Calculated properties

calcium iron palladium nitride (Ca2FePdN) (P4/mmm, no. 123) by r2SCAN meta-GGA → volume 18.1 A^3/atom